Ba3Sr3Ca (0001) (P63/m), d_slab = 6.9 Å; GGA-PBEsol; density of electronic states g(E) within roughly 0.2 eV on either side of the Fermi level 1.990 states/eV per atom
UCu2Si2 (I4/mmm), (100) surface, 3.9 Å film; GGA-PBEsol; density of electronic states g(E) within roughly 0.2 eV on either side of the Fermi level 1.550 states/eV per atom; spin polarization around the Fermi energy 75.72 %
TiMo2NbC4 (C2/m), (010) surface, 7.7 Å film; WC; density of electronic states g(E) within roughly 0.2 eV on either side of the Fermi level 0.571 states/eV per atom
Sc2Cu2In (P4/mbm); GGA-PBEsol; density of electronic states g(E) within roughly 0.2 eV on either side of the Fermi level 0.740 states/eV per atom
SrCuPtGe2 (I-4m2); optB86b-vdW; density of electronic states g(E) within roughly 0.2 eV on either side of the Fermi level 0.487 states/eV per atom
Fe2Al (001) (I41/amd), d_slab = 5.6 Å; r²SCAN; density of electronic states g(E) within roughly 0.2 eV on either side of the Fermi level 0.542 states/eV per atom; spin polarization around the Fermi energy -12.83 %; maximum site-projected spin moment 2.791 Bohr magnetons
Sc4RuAg3 (P4/mmm), (110) surface, 9.2 Å film; HSE; density of electronic states g(E) within roughly 0.2 eV on either side of the Fermi level 0.603 states/eV per atom
V5Ge (100) (Cmmm), d_slab = 6.2 Å; SG4; density of electronic states g(E) within roughly 0.2 eV on either side of the Fermi level 1.299 states/eV per atom
SrAgCu2Sb2 (P-3m1); HSE; density of electronic states g(E) within roughly 0.2 eV on either side of the Fermi level 0.385 states/eV per atom
Ba2Ir2BGe2 (010) (C2/m), d_slab = 10.7 Å; HSE; density of electronic states g(E) within roughly 0.2 eV on either side of the Fermi level 0.332 states/eV per atom
Ti6MoCu (100) (I4/mmm), d_slab = 8.6 Å; SOGGA; density of electronic states g(E) within roughly 0.2 eV on either side of the Fermi level 1.059 states/eV per atom
Nb4VRu (110) (P4/mmm), d_slab = 11.2 Å; BEEF-vdW (remark: doubtful); density of electronic states g(E) within roughly 0.2 eV on either side of the Fermi level 1.070 states/eV per atom
Ta2CN (Cmc21), (110) surface, 12.4 Å film; HSE; density of electronic states g(E) within roughly 0.2 eV on either side of the Fermi level 0.328 states/eV per atom
Nb4Mo, (110) film, about 10 Å thick ({310} on the underlying cubic axes); HSE; density of electronic states g(E) within roughly 0.2 eV on either side of the Fermi level 0.777 states/eV per atom
ordered Mg2PdGa0.5Al0.5 (11-20) (P-6m2), d_slab = 10.9 Å; r2SCAN+SOC; density of electronic states g(E) within roughly 0.2 eV on either side of the Fermi level 0.486 states/eV per atom
Nb2CuSi2 (Immm); GGA-PBEsol; density of electronic states g(E) within roughly 0.2 eV on either side of the Fermi level 0.450 states/eV per atom; arithmetic mean of the Voigt and Reuss shear moduli 110.2 GPa; E_Hill 279.1 GPa; Hill-averaged Poisson ratio 0.266; aggregate compressional wave velocity V_P 6.985 km s⁻¹; isotropic aggregate V_S 3.945 km s⁻¹